DFT results

HfO2 (Pca21), N on O's site, charge +2, spin 1/2, on the O site with 3 Hf at a mean 2.10 Å, about C1 symmetry, nucleus: Hf with 7 O at 2.03 to 2.42 Å, 3.22 Å from the atom with the most spin; HSE06 hybrid DFT (remark: the electron may be partly the host's own; the isotropic part lacks core polarization); isotropic ¹⁷⁷Hf hyperfine coupling a: 18.3 MHz; axial ¹⁷⁷Hf hyperfine coupling b (A∥ = a + 2b): 2.07 MHz